{"compound": "Ag2GeHgSeTe3", "space_group": "Aem2", "system": "Cm ordering, 42% unlike pairs", "method": "PET-OMat-S (machine-learned potential)", "volume [Å^3/atom]": 31.8}
{"compound": "Mg3Se2SnTe2", "space_group": "R3m", "system": "biaxial ε∥ = +1.2%, (11-20) plane", "method": "PET-MAD-S 1.6 (machine-learned potential)", "volume [Å^3/atom]": 25.4}